First-principles data

According to OFR2, AgCuAuI4 (C2, #5) (remark: doubtful: it includes the strain energy of another functional's geometry) has an enthalpy of mixing ΔH_mix from the I-4 end members AgCu2I4 and AgAu2I4 of -2.923 meV/atom.